Calculations on one Sr atom on free-standing monolayer 1H-MoS2 with one S vacancy in the upper face (where it lands from above) with r2SCAN+rVV10 yield a Bader charge of Sr of 1.51 e, a Hirshfeld moment of Sr of 0.12 μB, a net spin moment of 2 μB and a shortest Sr-Mo distance of 3.31 Å.